Simulation summary

[SevenNet-l3i5 (machine-learned potential)] P4Te3 in R-3m (remark: doubtful: it relaxed to a cell whose proportions differ from the given one's by over 8%): compression modulus = 28 GPa
[GGA-PBEsol] Mg4ZnSSe4 in P1: cell volume per atom = 24.6 Å³ per atom
[r²SCAN] B1 Pd2 in No. 58, -2.4% uniaxial strain along [010]: N(E) within ~0.2 eV of EF = 0.267 states/eV per atom, total energy per atom referenced to zero strain = 1.677 meV atom⁻¹, uniaxial stress (tension positive) = -1.720 GPa
[LAK] Ca3Ag2AsP3 in Cm: N(E) within ~0.2 eV of EF = 0.457 states/eV per atom
[GGA-PBEsol] F6 Hg1 Mg1 Rb2 in No. 225: Voigt–Reuss–Hill shear modulus = 23.18 GPa, isotropic Young's modulus in the Voigt–Reuss–Hill (VRH) scheme = 62.03 GPa, elastic stiffness constant C11 = 102.4 GPa, elastic stiffness constant C12 = 44.51 GPa, elastic stiffness constant C44 = 19.97 GPa
[MGGAC] C2 Cs1 Cu1 in No. 123: theoretical energy gap = 1.98 eV
[r²SCAN] Mn3 Si1 in No. 223, at 2 GPa: net spin moment = 1.24 μB per atom
[PBEsol+SOC] Fe1 Ga2 Mn1 Ni4 in No. 123, +3% uniaxial strain along [001] (remark: doubtful: the result may owe much to the strain of another method's geometry): N(E) within ~0.2 eV of EF = 0.839 states/eV per atom
[GGA-PBE] Fe1 Nb3 Zr2 in No. 194: theoretical Eg sampled on the k-grid (possibly larger than the full-zone gap, set to 0 when less than 0.1 eV) = 0.00 eV
[optB88-vdW] Ge1 Mg2 P4 Si1 in No. 82: cell volume per atom = 21.9 Å³ per atom
[MACE-MPA-0 (machine-learned potential)] Co1 Cu2 Pt2 in No. 164: elastic stiffness constant C44 = 61.87 GPa, isotropic Poisson ratio (VRH) = 0.327, longitudinal sound velocity vl (polycrystalline) = 4.602 km s⁻¹, transverse acoustic velocity vT in polycrystalline form = 2.334 km s⁻¹, Debye temperature ΘD from the average sound velocity = 325.8 K
[r²SCAN] Ba2 Ni1 P2 in No. 139, at 1 GPa: relative volume variation = -2.836 %
[vdW-DF3-opt2] La3 Ni2 S6 in No. 139: cell volume per atom = 21.5 Å³ per atom
[GW (G₀W₀@r2SCAN)] B4 MgS: theoretical minimum direct band gap = 5.495 eV
[HSE] Pt6CoSi7 in P4/mmm: cell volume per atom = 13.6 Å³ per atom
[GGA-PBEsol] Al10 As2 Ga1 In1 N10 in No. 1, +3% uniaxial strain along [100]: cell volume per atom = 12.7 Å³ per atom